Task: estimate the harmonic transition-state theory on optB88-vdW//rev-vdW-DF2 result for the Mo(C<sub>6</sub>H<sub>6</sub>)<sub>2</sub>* fragmentation step giving Mo(C<sub>6</sub>H<sub>6</sub>)* + C<sub>6</sub>H<sub>6</sub>* on an Mo(110) slab (remark: the same calculation in rev-vdW-DF2 missed its lab check on barriers; an adsorbate's ring lies on the surface, and has nearly left its metal; the path may rise further; only an estimate, as no saddle converged).
Answer: log10 of the backward rate constant in s⁻¹ (300 °C, per site at unit coverages) -17.1

Task: estimate the harmonic transition-state theory on RPBE//rev-vdW-DF2 result for the reaction Ir(MeCp)(cod)* → Ir(cyclo[CCH2CH2CHCHCH2CH2CH])(MeCp)* + H* on Ir(100) (cod: 1,5-cyclooctadiene) (remark: an adsorbate's ring lies on the surface, and has nearly left its metal).
Answer: log10 of the backward rate constant in s⁻¹ (300 °C, per site at unit coverages) -10.3

Task: estimate the harmonic transition-state theory on RPBE//rev-vdW-DF2 result for the reaction SiH2I2* → SiH2I* + I* on Co/Si-terminated CoSi(100) precovered with 5.1 I per nm² (1.17 nm² cell) (remark: the layer rearranges into a higher form than its reference, and a lower one may exist; the search may have missed a lower arrangement of the layer; only an estimate, as no saddle converged).
Answer: log10 of the backward rate constant in s⁻¹ (300 °C, per site at unit coverages) 9.1

Q: What does harmonic transition-state theory on RPBE//rev-vdW-DF2 give for the elementary step Rh(cyclo[C(CHCH<sub>3</sub>)CHCHCHCH])(CHD)* → Rh(CHD)* + cyclo[C(CHCH<sub>3</sub>)CHCHCHCH]* over Rh(111) (chd: 1,3-cyclohexadiene)?
A: The log10 of the backward rate constant in s⁻¹ (300 °C, per site at unit coverages) is -1.9.